DFT results

Q: What does revPBE give for monoclinic In4AlGaP4As2 in Cm?
A: The formation energy is -0.33 eV/atom.